formula, symmetry, theory, result
Hf4GeAs7, Pm, r2SCAN meta-GGA, band center ε_4s − E_F of occupied As states -11.11 eV; number of electrons in occupied 4p states per As atom 3.5; band center ε_4p − E_F of occupied As states -3.44 eV
YNi2As2, "P4/nmm, no. 129", r2SCAN meta-GGA, band center ε_4p − E_F of occupied As states -4.62 eV
YbCo5P3, "Pnma, no. 62", r2SCAN meta-GGA, band center ε_3p − E_F of occupied P states -5.35 eV
Y2GeSe, "I4_1/amd, no. 141", r2SCAN+rVV10, band center ε_4p − E_F of occupied Se states -4.13 eV